Simulation summary

With SevenNet-l3i5 (machine-learned potential), we obtain for famatinite Cu3S4Sb a lowest Γ-point phonon frequency excluding acoustic modes (imaginary reported as negative) of 59.88 1/cm.
With HSE, we obtain for Cu2Zn3 [R-3m, rhombohedral] a volume of 13.3 Å3/atom.
With DFT-LDA, we obtain for CaGaZn [P63/mmc, hexagonal] (at 0.5 GPa) a lowest Γ-point phonon frequency excluding acoustic modes (imaginary reported as negative) of 44.12 1/cm.
Calculations on Pt2Se4Te2Ti [P-3m1, trigonal] with v2-sregTM yield a mean density of states in a window of roughly ±0.2 eV centred on EF of 0.347 states/eV per atom, a near-EF spin polarization of 49.98 % and a maximum local spin moment of 0.229 μ_B.